Calculations on Ti in place of one Cu atom in the top plane of the Cu(110) surface with rev-vdW-DF2 yield a height of Ti above the clean surface's top atoms of 0.16 Å, a displacement of Ti from the lattice site of 0.16 Å, a distance from Ti to the nearest Cu of 2.57 Å, a Bader charge of Ti of 1.10 e and a largest displacement of a host atom of 0.05 Å. Calculations on wurtzite Al0.67Sc0.33N with Mg on 12.5% of the cation sites and compensating vacancies on 4.17% of the N sites (stress-free, one quasi-random Al26Sc16Mg6N46 cell) with r2SCAN+rVV10 yield an effective coordination number of N of 3.8 and a mean bond length of N of 1.962 Å.